Computed values

According to HSE06+D3, a sheet of AlPSiS (space group P3m1) (thickness of 2 layers) has a calculated energy gap of 1.65 eV.
At the r²SCAN level, a Sn substitutional on Ge (SnGe) (4-fold site) in ZnRh₄La₂Ge₃ (space group C222) (site fraction 1/9) shows a density of states within about 0.4 eV of the Fermi energy of 0.580 states/eV per atom.
According to MGGAC, the (11-20) surface of PtB (space group P-3m1) (9.2 Å film) has an E_vac − EF of 5.05 eV.
At the PBEsol level, a Sb substitutional on Po (SbPo) in CuFr₅O₂Po (space group P4/mmm) (site fraction 1/4) shows a calculated max. energy gap near EF of 0.430 eV and a calculated energy of the lowest unoccupied state relative to the highest occupied state of 0.000 eV.
According to HISS+SOC, Hf substituting for Ti (site 5 of 5) in Ti7VSi8 (space group Pmmm) (7.14% Hf) has a density of states within about 0.4 eV of the Fermi energy of 0.391 states/eV per atom.
At the PET-MAD-S 1.6 (machine-learned potential) level, InZnKCl₆ (space group C2) shows an atomic volume of 27.9 Å3/atom.
At the HISS level, neutral antisite Pd on the Ti sublattice (PdTi) in CuPdRhTi (space group Pmmm) (32-atom supercell) shows a density of states within about 0.4 eV of the Fermi energy of 0.251 states/eV per atom.
At the PBEsol level, CuRuMo₂ (space group P4mm) shows a softest optical mode frequency at q = 0 (negative if unstable) of 91.20 cm-1.
According to r²SCAN, CuTiHf(110) surface (space group P4/nmm) (film 6.5 angstroms in thickness) has a calculated energy gap of 0.00 eV.
At the PET-OMat-S (machine-learned potential) level, AlCu₂Ni₃ (space group P-3m1) shows a softest optical mode frequency at q = 0 (negative if unstable) of 108.4 cm-1.
At the PBEsol level, Ag₂CoSc₃ (space group Cmmm) shows a density of states within about 0.4 eV of the Fermi energy of 0.779 states/eV per atom.
According to PBEsol, a Sn substitutional on Ga (SnGa) (4-fold site) in BiGa₃Pt₄Sr₂ (space group C222) (site fraction 1/9) has a density of states within about 0.4 eV of the Fermi energy of 0.438 states/eV per atom.
At the HSE12 level, P substituting for N (site 1 of 3) in Al5BN3As3 (space group P3m1) (1 in 12) shows a density of states within about 0.4 eV of the Fermi energy of 0.053 states/eV per atom.
At the B3PW91 level, strontium hafnium oxide (space group R-3c) shows a calculated max. energy gap near EF of 5.990 eV and a calculated energy of the lowest unoccupied state relative to the highest occupied state of 5.990 eV. In experiments on SrHfO3 (cubic perovskite, Pm-3m), the band gap is 6.1 eV.
According to PBEsol, a neutral Se vacancy (site 2 of 3) in Cd2Zn4S3Se3 (space group Pmm2) (24-atom cell, from the pure elements) has a formation energy E_f of 3.36 eV.
At the PBEsol level, the (11-20) surface of SrCuAs (space group P63/mmc) (8.4 Å film) shows an electron affinity of 2.92 eV.
At the PBEsol level, a (10-10) film of AlTaTi (ca. 8 Å thick, outermost aluminum exchanged for cadmium) shows a density of states within about 0.2 eV of the Fermi energy of 0.974 states/eV per atom.
At the MACE-MPA-0 (machine-learned potential) level, In substituting for Si in RuNi3Si8 (space group Fmmm) (1 in 16) shows a ΔE_sub of 0.96 eV.
According to SevenNet-l3i5+D3(BJ) (machine-learned potential), Zn₂Ge₂P₃As (space group C2) has an E_f of -0.18 eV per atom.
According to PET-OMAD-S (machine-learned potential), SnPbSTe (space group Pmm2) has a highest Γ-point phonon frequency of the simulation cell of 187.8 cm-1.
At the WC level, a neutral Cs vacancy defect (VCs) in TlCsBr₂ (space group R-3m) (28-atom supercell) shows a calculated max. energy gap near EF of 3.168 eV and a calculated energy of the lowest unoccupied state relative to the highest occupied state of 0.000 eV.
According to rMS-RPBEl, V₅Se₄ (space group I4/m) has a calculated energy gap of 0.00 eV.
According to SCAN+rVV10, gallium(III) arsenide(100) surface (space group P4₂/mnm) (film 10.4 angstroms in thickness) has an electron affinity of 4.14 eV. Experiment gives GaAs (F-43m) an electron affinity of 4 eV (single crystal, (100) face, photoemission yield spectroscopy).
According to HISS, the (10-10) surface of Ti2N (space group P-31m) (11.8 Å film) has an E_vac − EF of 3.02 eV.